Computed values

When the reaction MoH2Cp2* → MoHCp2* + H* on Mo(110) precovered with 10.3 CO per nm² (1.75 nm² cell) is calculated with harmonic transition-state theory on optB88-vdW//rev-vdW-DF2 (remark: the same calculation in rev-vdW-DF2 missed its lab check on clean surfaces' barriers; any barrier to entering the layer is left out; may be too fast, as any rise to the separated fragments isn't counted), the log10 of the reactive sticking coefficient at 300 °C, neglecting site blocking by the layer is 0.0.